DFT results

bare C54-TiSi2(001), surface Ti atom (bonded to H and 8 Si; level with the adsorbate-free surface's top heavy atom) beside intact adsorbed SiH2Cl2, coverage 0.64 per nm² by PBEsol ΔSCF on r2SCAN+rVV10 geometries (remark: its lab check passed, but had no case like this; the thin slab distorts; the surface is metastable, as it has a lower form; its calibration, in a metal, may not carry over; at best metastable, as a reacted form is lower) -> Ti 2p3/2 XPS peak position on a Fermi-referenced binding-energy scale calibrated with one measured line 453.87 eV
bare TiN(100), surface Ti atom (bonded to 5 N, and to O of the adsorbate; 0.1 Å below the adsorbate-free surface's top heavy atom; one of 2 alike) beside the adsorbed product of the step Ru(dmbd)(CO)3 → Ru(dmbd)(CO)2* + CO* (dmbd = 2,3-dimethylbutadiene), coverage 0.86 per nm² by r2SCAN ΔSCF on r2SCAN+rVV10 geometries (remark: its lab check passed, but had no case like this; its calibration, in a metal, may not carry over; the product may have lower forms) -> Ti 2p3/2 XPS peak position on a Fermi-referenced binding-energy scale calibrated with one measured line 454.93 eV
monoclinic HfO2(010) between TiN(001) electrodes with 3.7 more O per nm², Ti atom (bonded to 1 O at 2.00 Å and 5 N at 2.03 to 2.22 Å; in the electrode's outer plane) in a stack by LAK ΔSCF on r2SCAN geometries (remark: atoms' shifts narrowly missed their lab check; one small model of the interface) -> Fermi-level-referenced Ti 2p3/2 binding energy (calibrated with one measured line) 455.64 eV, Ti 2p BE shift vs. the electrode-interior average 0.80 eV
bare anatase TiO2(101), surface Ti atom (bonded to 5 O, and to Cl of the adsorbate; 0.7 Å below the adsorbate-free surface's top heavy atom; one of 2 alike) beside reacted MoOCl4 (split into Cl3MoO (on O and Ti) and Cl (on Ti)), coverage 0.86 per nm² by PBEsol ΔSCF on r2SCAN+rVV10 geometries (remark: its lab check passed, but had no case like this; its calibration, in a metal, may not carry over; other products may be lower; less sure for a transition metal in a compound) -> Ti 2p3/2 BE (vs. E_vac of the adsorbate-free surface, one-point calibration to experiment) 462.80 eV